{"formula": "Sc6CoBi2", "sg": "P-62m", "xc": "r²SCAN", "average cobalt spin moment with its induced spin polarisation included [μB]": 3.24}
{"formula": "YFeIrGe2", "sg": "I-4m2", "xc": "r²SCAN", "average iron spin moment with its induced spin polarisation included [μB]": 2.32}
{"formula": "KLiNbBr6", "sg": "C2/c", "xc": "r2SCAN+rVV10", "average niobium spin moment with its induced spin polarisation included [μB]": 1}
{"formula": "Ti3Ni", "sg": "Pm-3n", "xc": "r²SCAN", "average titanium spin moment with its induced spin polarisation included [μB]": 0.41}
{"formula": "europium dicarbide", "sg": "C2/c", "xc": "r2SCAN+U", "average europium spin moment with its induced spin polarisation included [μB]": 6.99}
{"formula": "EuCoGe3", "sg": "I4mm", "xc": "r2SCAN+U", "average europium spin moment with its induced spin polarisation included [μB]": 6.93}
{"formula": "Cr2CoRh", "sg": "Pmmm", "xc": "r²SCAN", "remark": "With all its spins parallel, the crystal lies 51 meV per spin above this order in r2SCAN, which is far less than in the model. So its spins don't follow the model, and none of these values can be relied on", "average chromium spin moment with its induced spin polarisation included [μB]": 2.85, "average cobalt spin moment with its induced spin polarisation included [μB]": 1.49}
{"formula": "Li3MnFeO6", "sg": "C2", "xc": "r2SCAN+U", "average manganese spin moment with its induced spin polarisation included [μB]": 3, "average iron spin moment with its induced spin polarisation included [μB]": 3}
{"formula": "Ag3Ni2O4", "sg": "P63/mmc", "xc": "r²SCAN", "average nickel spin moment with its induced spin polarisation included [μB]": 1.08}
{"formula": "YCr2Si2C", "sg": "P4/mmm", "xc": "r²SCAN", "average chromium spin moment with its induced spin polarisation included [μB]": 1.47}
{"formula": "Hf6MnSn2", "sg": "P-62m", "xc": "r²SCAN", "average manganese spin moment with its induced spin polarisation included [μB]": 2.7}
{"formula": "K3Fe2Cl9", "sg": "P-3m1", "xc": "r2SCAN+U+rVV10", "average iron spin moment with its induced spin polarisation included [μB]": 5}
{"formula": "LiMnBr4", "sg": "P2/m", "xc": "r²SCAN", "average manganese spin moment with its induced spin polarisation included [μB]": 3.99}
{"formula": "Cr2UO6", "sg": "P-31m", "xc": "r²SCAN", "average chromium spin moment with its induced spin polarisation included [μB]": 2.91}
{"formula": "ScRuSbO6", "sg": "P42nm", "xc": "r²SCAN", "average ruthenium spin moment with its induced spin polarisation included [μB]": 2}
{"formula": "Ti3CrB4", "sg": "Pmmm", "xc": "r²SCAN", "average chromium spin moment with its induced spin polarisation included [μB]": 1.26}
{"formula": "Zr2TiInC", "sg": "P4/mmm", "xc": "r²SCAN", "average titanium spin moment with its induced spin polarisation included [μB]": 0.97}
{"formula": "holmium manganite", "sg": "P63cm", "xc": "r2SCAN+U", "average manganese spin moment with its induced spin polarisation included [μB]": 4}
{"formula": "Na6VBr6Cl2", "sg": "Fm-3m", "xc": "r2SCAN+U+rVV10", "average vanadium spin moment with its induced spin polarisation included [μB]": 3}
{"formula": "RbSrTiF6", "sg": "Imma", "xc": "r2SCAN+U", "average titanium spin moment with its induced spin polarisation included [μB]": 1}
{"formula": "MnSbPoO6", "sg": "Cc", "xc": "r2SCAN+U", "average manganese spin moment with its induced spin polarisation included [μB]": 4}
{"formula": "Ti2MoMn", "sg": "P4/mmm", "xc": "r²SCAN", "average manganese spin moment with its induced spin polarisation included [μB]": 2.82}
{"formula": "BiCu3Ni4O12", "sg": "Im-3", "xc": "r²SCAN", "average nickel spin moment with its induced spin polarisation included [μB]": 1}
{"formula": "Ba3CaRh2O9", "sg": "P-3m1", "xc": "r²SCAN", "average rhodium spin moment with its induced spin polarisation included [μB]": 1.99}
{"formula": "CrB-type ScGa", "xc": "r²SCAN", "average scandium spin moment with its induced spin polarisation included [μB]": 0.18}
{"formula": "CsGd(NH2)4", "sg": "Cc", "xc": "r²SCAN", "average gadolinium spin moment with its induced spin polarisation included [μB]": 7}
{"formula": "FrMo2O6", "sg": "Fd-3m", "xc": "r²SCAN", "average molybdenum spin moment with its induced spin polarisation included [μB]": 0.50}
{"formula": "Cs2NaCrH6", "sg": "P-3m1", "xc": "r²SCAN", "average chromium spin moment with its induced spin polarisation included [μB]": 3}
{"formula": "ScTi2Ni2", "sg": "P4/mbm", "xc": "r²SCAN", "average scandium spin moment with its induced spin polarisation included [μB]": 0.57}
{"formula": "TiNi2Pd3", "sg": "Cmmm", "xc": "r²SCAN", "average nickel spin moment with its induced spin polarisation included [μB]": 0.45}
{"formula": "KMnCr2O8", "sg": "P-1", "xc": "r2SCAN+U", "average manganese spin moment with its induced spin polarisation included [μB]": 4}
{"formula": "RbMnBi", "sg": "P4/nmm", "xc": "r²SCAN", "average manganese spin moment with its induced spin polarisation included [μB]": 4.77}